| Compound | Case | Theory | Wiberg bond index for Mo–O(oxido) | Smallest Wiberg bond order among the Mo–OH2 bonds | Mo–H₂O Wiberg bond order (highest value) |
|---|---|---|---|---|---|
| [MoO(H2O)5]²⁺ dissolved in water | distorted octahedral structure, 2S + 1 = 1 | ωB97M-V/SMD//B3LYP-D4 with no outer waters | 2.06 | 0.18 | 0.37 |